Simulation summary

hexagonal GaN, Mg–As complex (Mg_Ga–As_N), charge 0, spin 1/2, about C3v symmetry, nucleus: As with 3 Ga at 2.28 to 2.29 Å and 1 Mg at 2.52 Å, part of the defect and with the most spin by PBEsol on HSE06 geometries (remark: the isotropic part lacks core polarization; in a test radical the isotropic part was over 25% off the all-electron value) → ⁷⁵As isotropic hfcc 109 MHz, ⁷⁵As anisotropic hyperfine constant b (A∥ = a + 2b) 170 MHz
ZB GaAs, Zr-on-Ga substitution (Zr_Ga), charge 0, spin 1/2, about D2 symmetry, nucleus: As with 4 Ga at 2.44 to 2.45 Å, 6.22 Å from the atom with the most spin, mean of 4 alike by PBEsol on HSE06 geometries (remark: the isotropic part lacks core polarization; in a test radical the isotropic part was over 25% off the all-electron value) → ⁷⁵As isotropic hfcc 11.9 MHz, ⁷⁵As anisotropic hyperfine constant b (A∥ = a + 2b) 1.14 MHz